First-principles data

Q: What does DFT-LDA give for trigonal Ga2GeSb2Te7 (P-3m1, trigonal) (remark: doubtful: it includes the strain energy of another functional's geometry)?
A: The formation energy is -0.1 eV/atom.

Task: estimate the HSE06+D3(BJ) result for trigonal Sn3Se4Te2 (P-3m1, trigonal) (uniaxial [11-20] strain of -0.8%).
Answer: volume 26 Å³/atom

Q: What does MACE-MPA-0 (machine-learned potential) give for tetragonal Co5Al4Si (P4/mmm, tetragonal)?
A: The volume is 11 Å³/atom.

Q: What does DFT (PBEsol) give for triclinic Ta3Cr2MoCo3Pt3 (P-1, triclinic)?
A: The formation energy is -0.3 eV/atom.

Task: estimate the DFT (PBEsol) result for orthorhombic ordered Hf2Se0.5S0.5 (Amm2, orthorhombic).
Answer: volume 20 Å³/atom

Q: What does PET-MAD-S 1.6 (machine-learned potential) give for trigonal KLiBe2Bi2 (P-3m1, trigonal)?
A: The lowest optical phonon at the zone centre (negative if imaginary) is 38.95 cm⁻¹.

Task: estimate the MACE-MPA-0+D3(BJ) (machine-learned potential) result for BaPbZr2O6 (Imm2).
Answer: formation energy -3.1 eV/atom

Task: estimate the optPBE-vdW result for orthorhombic Zr2V2CN3 (Cmmm, orthorhombic).
Answer: formation energy -1.2 eV/atom

Q: What does r2SCAN meta-GGA give for Na2SnGeCl6 (R3) (on the lattice of Na2SnGeBr6)?
A: The computed band gap is 4.6 eV.

Q: What does DFT (PBEsol) give for IrPdCuAl (F-43m)?
A: The elastic constant C44 is 124.2 GPa, the Poisson's ratio (Hill average) is 0.337, the longitudinal speed of sound in a polycrystal is 5.138 km/s, the transverse speed of sound in a polycrystal is 2.546 km/s and the elastic Debye temperature is 360.0 K.

Q: What does r2SCAN meta-GGA give for PbSnSeS (Pmm2) (+1% biaxial strain in the (100) plane)?
A: The energy relative to the unstrained cell is 1.397 meV/atom and the mean in-plane stress, positive in tension is 0.808 GPa.

Task: estimate the PET-OMAD-S (machine-learned potential) result for tetragonal palladium monosulfide (P42/mmc, tetragonal).
Answer: elastic constant C44 13.57 GPa, highest zone-centre vibration of the computed cell 412.7 cm⁻¹, Poisson's ratio (Hill average) 0.420, longitudinal speed of sound in a polycrystal 4.538 km/s, transverse speed of sound in a polycrystal 1.689 km/s and elastic Debye temperature 216.4 K

Q: What does r2SCAN+D3(BJ) give for monoclinic Sn2PtS4Se2 (C2/m, monoclinic) (-0.5% (100) biaxial strain)?
A: The volume is 23 Å³/atom.

Task: estimate the rSCAN result for CsZn2BO3Cl2 (R32) (-1% biaxial strain in the (0001) plane).
Answer: computed smallest direct gap 4.731 eV

Task: estimate the DFT (PBEsol) result for orthorhombic NaBeN (Cmce, orthorhombic) (remark: doubtful).
Answer: mean electronic relative permittivity 4.516, mean lattice thermal conductivity at 300 K 7.389 W/(m K), mean lattice thermal conductivity at 300 K with a single isotope of each element 7.397 W/(m K) and long-wavelength refractive index (mean over directions) 2.125

Q: What does HSE06 hybrid DFT give for BaAg3Pb (I4mm)?
A: The computed band gap is 0.0 eV.